DFT results

When Y3H2 (P63/mmc) is calculated with r²SCAN+rVV10, the net spin moment is 0.00 μB per atom.

When GaRh3Sc2 (R-3m, #166) is calculated with r2SCAN, the net spin moment is 0.00 μB per atom.